FrBiO2 (space group C2/c, No. 15) by r2SCAN+rVV10 → energy separation between the two highest valence bands 0.51 eV
Cr3TeO8 (space group P6_3mc, No. 186) by r2SCAN+U shifted to the HSE06 gap → RI at 589 nm (polarization ⊥ c) 1.30, c-axis refractive index at 589 nm 2.04